DFT results

[r²SCAN+SOC] GaZn₂Rh₄Hf (No. 123), neutral hafnium monovacancy, 32-atom cell, from the pure elements (remark: doubtful: it includes the strain energy of another functional's geometry): formation energy = 4.98 eV
[hybrid DFT (HSE06)] In2Al2NAs3 (Amm2), neutral Al-on-As antisite (site 1 of 2), 32-atom cell, from the pure elements (remark: doubtful: it includes the strain energy of another functional's geometry): formation energy = 2.23 eV
[r²SCAN+D3(BJ)] Hf₄S₃Se₃Te₂ (No. 156), neutral hafnium monovacancy (site 3 of 4), 36-atom cell, from the pure elements: formation energy = 4.93 eV
[DFT (r2SCAN)] Ta4Ni3 (Cmmm), neutral Ni-on-Ta antisite (14-fold site), 28-atom cell, Ni-rich: formation energy = -0.18 eV
[DFT (LDA)] Sn₈Ge₂S₉Se (No. 1), neutral selenium antisite on the sulfur site (site 2 of 9), 40-atom cell, from the pure elements (remark: doubtful: it includes the strain energy of another functional's geometry): formation energy = 0.22 eV
[r²SCAN+D3(BJ)-ATM] AlAgO₂ (No. 122), neutral native silver interstitial, 32-atom cell, from the pure elements: formation energy = 3.47 eV
[r²SCAN+rVV10] W₃NbSe₆Te₂ (No. 156), neutral tungsten antisite on the tellurium site (site 2 of 2), 36-atom cell, from the pure elements: formation energy = 4.20 eV
[hybrid DFT (HSE06)] Bi₂Sr₂O₅ (No. 14), neutral bismuth monovacancy, 36-atom cell, from the pure elements (remark: doubtful: it includes the strain energy of another functional's geometry): formation energy = 4.91 eV
[DFT (r2SCAN)] NaCaYF6 (P3), neutral F vacancy (next to 1 Ca, 8 F, 1 Na and 2 Y), 27-atom cell, from the pure elements: formation energy = 6.98 eV
[hybrid DFT (HSE06)] CoCNO₂H₅Cl₂ (No. 15), neutral oxygen monovacancy, 48-atom cell, from the pure elements (remark: doubtful: it includes the strain energy of another functional's geometry): formation energy = 4.80 eV
[DFT (PBEsol)] Mo₄TaN₅ (No. 38), neutral molybdenum monovacancy (site 4 of 4), 50-atom cell, from the pure elements: formation energy = -0.17 eV
[r²SCAN+rVV10] CuLi₃Cl₄ (No. 160), neutral chlorine monovacancy (site 3 of 4), 32-atom cell, from the pure elements: formation energy = 5.13 eV
[DFT (r2SCAN)] CoCu₂SiO₅ (No. 12), neutral silicon antisite on the cobalt site, 36-atom cell, from the pure elements: formation energy = -2.11 eV
[PET-OMAD-S (machine-learned potential)] Cd4HgZnTe6 (Cm), neutral Te vacancy (site 4 of 6), 36-atom cell, from the pure elements: formation energy = 1.84 eV
[DFT (LDA)] Cd₆SSe₂Te₃ (No. 115), neutral cadmium monovacancy (site 1 of 3), 24-atom cell, from the pure elements (remark: doubtful: it includes the strain energy of another functional's geometry): formation energy = 2.50 eV
[PET-OMat-S (machine-learned potential)] LaSrTeSe (No. 160), neutral tellurium monovacancy, 28-atom cell, from the pure elements: formation energy = 4.11 eV
[DFT (r2SCAN)] Pd₉V₂Mg (No. 123), neutral magnesium monovacancy, 48-atom cell, from the pure elements: formation energy = 3.18 eV
[PET-OMat-S (machine-learned potential)] Nb₃Sb (No. 223), neutral antimony monovacancy, 32-atom cell, Nb-rich: formation energy = 3.36 eV
[mBEEF] InIrSr₂O₆ (No. 12), neutral oxygen monovacancy (4-fold site), 30-atom cell, from the pure elements (remark: doubtful: it includes the strain energy of another functional's geometry): formation energy = 3.47 eV
[PET-MAD-S 1.6 (machine-learned potential)] Mg3TiRh4 (P4/mmm), neutral Mg vacancy (site 1 of 3), 32-atom cell, from the pure elements: formation energy = 3.33 eV
[hybrid DFT (HSE06)] ULi₂N₂ (No. 164), neutral lithium antisite on the uranium site, 30-atom cell, from the pure elements (remark: doubtful: it includes the strain energy of another functional's geometry): formation energy = 0.96 eV
[DFT (r2SCAN)] Zr₄C₂NO (No. 166), neutral nitrogen monovacancy, 32-atom cell, from the pure elements: formation energy = 3.29 eV
[r²SCAN+SOC] ZnPt₂Sc (No. 139), neutral platinum antisite on the scandium site, 32-atom cell, from the pure elements: formation energy = 2.19 eV
[DFT (PBEsol)] Al₂CuYb (No. 12), neutral aluminum antisite on the ytterbium site (20-fold site), 36-atom cell, from the pure elements: formation energy = 2.17 eV